When TiAlN₂(001) [rock salt (100)] on a Gd₃GaO₆(110) substrate is calculated with r2SCAN+rVV10, the shortest nearest-neighbor distance across the interface is 1.86 Å and the interface dipole is 1.30 eV.
We ran r2SCAN+rVV10 on P63/mmc Ti(0001) on P63/mmc BN(0001) and found that its shortest nearest-neighbor distance across the interface is 2.21 Å and its interface dipole is 1.67 eV.